{"formula": "amorphous SiO2 with a surface OH concentration of 4.1 × 10¹⁴ cm⁻²", "case": "etch step (*O)3Si(OH) + HF(g) + NH3(g) → (*O)2SiF(OH) + *OH + NH3(g) (HF breaking the Si-O back bond, with NH3 as the proton's relay), Si site with initial Si–O bond lengths of 1.60, 1.63, 1.64 and 1.64 Å, cell area 1.45 nm²", "xc": "RPBE//r²SCAN+rVV10", "remark": "not checked against measurements; a better way to the gas may need less; one patch of a glass that a learned potential made; one site of one small amorphous model; the surface is metastable, as it has a lower form", "product desorption energy [eV]": 0.37}